crystal, system, functional, remark, Bader charge of the reacting O atom at the transition state [e], Bader charge of the reacting H atom at the transition state [e], Bader charge of the reacting Zr atom at the transition state [e], Bader charge of the reacting N atom at the transition state [e]
amorphous SiO2 with 4.1 OH per 100 Å² of surface, "reaction O-H* + ZrCp(NMe2)3 → O-Zr(C5H5)(NMe2)2* + HNMe2 (ZrCp(NMe2)3 = (cyclopentadienyl)tris(dimethylamido)zirconium) at a full inhibitor layer of (dimethylamino)trimethylsilane (bound by SiMe3(NMe2) + H* → SiC3H9* + C2H7N; 2.8 per nm²), less one molecule per cell,, cell footprint 1.45 nm²", r2SCAN+rVV10, an unconfirmed saddle; one patch of a glass that a learned potential made; the slab has a lower form, -1.54, 0.57, 2.29, -1.23